## nickel in Fm-3m, open step along [11-2] on the (111) surface, non-reconstructed (465) vicinal slab, 1 ML step height, 12.2 Å terrace width
PBEsol results
remark: such dipoles came out smaller than the few measured ones
step dipole moment per repeat unit (positive when it reduces the work function): 0.325 D